First-principles data

Q: What does r2SCAN give for orthorhombic IrMgNi (space group Imma)?
A: The Im ε_inter at ħω = 0.5 eV is 98, the Im ε_inter at ħω = 0.75 eV is 73, the Im ε_inter at ħω = 1 eV is 49, the Im ε_inter at ħω = 1.25 eV is 44, the Im ε_inter at ħω = 1.5 eV is 39 and the Im ε_inter at ħω = 2 eV is 25.

Task: estimate the r2SCAN result for YGaSn2 (space group I4/mmm).
Answer: Im ε_inter at ħω = 3 eV 15 and Im ε_inter at ħω = 5 eV 6.1

Task: estimate the r2SCAN result for MoCrRh2 (space group I4/mmm).
Answer: Im ε_inter at ħω = 3 eV 30 and Im ε_inter at ħω = 5 eV 9.1

Task: estimate the r2SCAN+U result for cubic Ba2NiO6Ta (space group Fm-3m).
Answer: Im ε_inter at ħω = 0.5 eV 18, Im ε_inter at ħω = 0.75 eV 9.1, Im ε_inter at ħω = 1 eV 4.4, Im ε_inter at ħω = 1.25 eV 3.1, Im ε_inter at ħω = 1.5 eV 1.9 and Im ε_inter at ħω = 2 eV 0.26

Q: What does r2SCAN give for monoclinic Ag2La3Sn4 (space group C2/m)?
A: The Im ε_inter at ħω = 0.5 eV is 27, the Im ε_inter at ħω = 0.75 eV is 21, the Im ε_inter at ħω = 1 eV is 27, the Im ε_inter at ħω = 1.25 eV is 22, the Im ε_inter at ħω = 1.5 eV is 23 and the Im ε_inter at ħω = 2 eV is 19.

Task: estimate the r2SCAN result for tetragonal AuPd2Zr (space group I4/mmm).
Answer: Im ε_inter at ħω = 3 eV 18 and Im ε_inter at ħω = 5 eV 10

Q: What does r2SCAN give for orthorhombic ordered Hf0.5Zr0.5Nb7 (space group Cmmm)?
A: The Im ε_inter at ħω = 0.5 eV is 126, the Im ε_inter at ħω = 0.75 eV is 58, the Im ε_inter at ħω = 1 eV is 30, the Im ε_inter at ħω = 1.25 eV is 21, the Im ε_inter at ħω = 1.5 eV is 17 and the Im ε_inter at ħω = 2 eV is 14.

Task: estimate the r2SCAN result for orthorhombic ScSe4Y3 (space group Cmmm).
Answer: Im ε_inter at ħω = 0.5 eV 7.9, Im ε_inter at ħω = 0.75 eV 3.9, Im ε_inter at ħω = 1 eV 3.1, Im ε_inter at ħω = 1.25 eV 2.6, Im ε_inter at ħω = 1.5 eV 2.3 and Im ε_inter at ħω = 2 eV 1.8

Task: estimate the r2SCAN result for rhombohedral Ga4PdRh2Sr (space group R-3m).
Answer: Im ε_inter at ħω = 0.5 eV 46, Im ε_inter at ħω = 0.75 eV 33, Im ε_inter at ħω = 1 eV 38, Im ε_inter at ħω = 1.25 eV 24, Im ε_inter at ħω = 1.5 eV 21 and Im ε_inter at ħω = 2 eV 13

Q: What does r2SCAN give for Sc4BiPSe2 (space group P2/m)?
A: The Im ε_inter at ħω = 0.5 eV is 7.9, the Im ε_inter at ħω = 0.75 eV is 4.6, the Im ε_inter at ħω = 1 eV is 4.3, the Im ε_inter at ħω = 1.25 eV is 12, the Im ε_inter at ħω = 1.5 eV is 11 and the Im ε_inter at ħω = 2 eV is 9.2.

Q: What does r2SCAN+rVV10 give for Ag2PdGeSe4 (space group I-4)?
A: The Im ε_inter at ħω = 0.5 eV is 35, the Im ε_inter at ħω = 0.75 eV is 23, the Im ε_inter at ħω = 1 eV is 11, the Im ε_inter at ħω = 1.25 eV is 4.2, the Im ε_inter at ħω = 1.5 eV is 6.1 and the Im ε_inter at ħω = 2 eV is 4.3.

Q: What does r2SCAN give for hexagonal ordered SrGa1.5Al0.5 (space group P-6m2)?
A: The Im ε_inter at ħω = 0.5 eV is 18, the Im ε_inter at ħω = 0.75 eV is 20, the Im ε_inter at ħω = 1 eV is 16, the Im ε_inter at ħω = 1.25 eV is 10, the Im ε_inter at ħω = 1.5 eV is 21 and the Im ε_inter at ħω = 2 eV is 12.